Calculated properties

crystal  system  theory  remark  result
the aqueous cleavage of the Si-O bond of Si(OH)2-O in the ring Si(OH)2O(SiH2O) (a cluster model of strained SiO2) by H3PO4  3 further explicit waters, etchant at 1 mol/L, associative path  ωB97M-V/SMD//B3LYP-D4  this method missed its lab check  electronic energy of the reactant complex relative to the separated reactants -52.9 kJ/mol; electronic energy of the first transition state relative to the separated reactants (Si-O forms) -45.6 kJ/mol; electronic energy of the first intermediate relative to the separated reactants (adduct) -70.6 kJ/mol; electronic energy of the second intermediate relative to the separated reactants (adduct) -63.7 kJ/mol; electronic energy of the third transition state relative to the separated reactants (Si-O breaks and 2 H transfers) -43.8 kJ/mol; electronic energy of the product complex relative to the separated reactants -146.1 kJ/mol
a-InGaZnO4 obtained at a quenching rate of 3 K ps⁻¹  O atom (neighbours Ga at 1.88 Å (which has 4 O), Ga at 2.00 Å (3 O), Zn at 2.08 Å (4 O), Zn at 2.30 Å (4 O); 2.47 Å from the defect) at an O vacancy (charge 0; the missing O was bonded to 2 Ga and 2 Zn; nearest metals Ga at 1.5 Å, Zn at 1.8 Å, Zn at 1.9 Å, Ga at 2.4 Å and Zn at 3.5 Å)  LAK ΔSCF on r2SCAN geometries  not checked against measurements; a learned potential made the glass  core-level O 1s binding-energy shift (relative to its element's mean in the defect-free film) 0.27 eV